Crystal, Space group, Case, Functional, Result
F20 O4 Si1 Te4, I-4, (130) slab, r2SCAN+rVV10, surface energy 0.08 J/m²
Au2 Bi2 In1, P63/mmc, (21-30) slab, r2SCAN+rVV10, work function 4.23 eV
N4 Th2 Ti1, Cmce, -, r2SCAN, formation energy -1.84 eV per atom
Al1 C2 N1 Si2, P3m1, -, r2SCAN, magnetic moment 0.00 μB per atom
Sr3WO6, P21/c, -, r2SCANh, magnetic moment 0.00 μB per atom
alpha-OsP4, P21/c, (11-1) surface, RPBE, adsorption energy of H by RPBE -0.28 eV
In4AsP3, I-42m, (211) surface, r2SCAN, surface energy 0.80 J/m²
Ba4 O10 Sr1, I4/m, -, evGW0, calculated band gap 5.27 eV